DFT results

Compound & Space group & Method & Formation enthalpy [eV atom⁻¹] & measured \\
\hline
NbO-type tungsten mononitride & - & DFT-r2SCAN & -0.48 & WN (δ, WC-type, P-6m2): formation enthalpy -24.5 kJ/mol (298 K) \\
Sr2AuO2I & R-3m & DFT-r2SCAN & -2.09 & - \\
Mo$_{2}$CCl$_{2}$ & R$\bar{3}$m, rhombohedral & optB86b-vdW & -0.57 & - \\
Gd$_{2}$C$_{2}$I & C2/m, monoclinic & DFT-r2SCAN & -0.79 & - \\